DFT (r2SCAN) gives incorporated water (one molecule, as H2O or two hydroxyls) in low-density InGaZnO₄ glass (ρ = 5.24 g·cm⁻³) (at a site beside a void where it rests at charge 0 as two hydroxyls, with O bonded to Zn at 1.99 Å, Zn at 2.04 Å, In at 2.25 Å, and O bonded to Zn at 2.02 Å, In at 2.18 Å) (remark: a learned potential made the glass; not checked against measurements, and a related check on crystals missed; one site in one model) an energy of two hydroxyls relative to the intact molecule of -0.06 eV.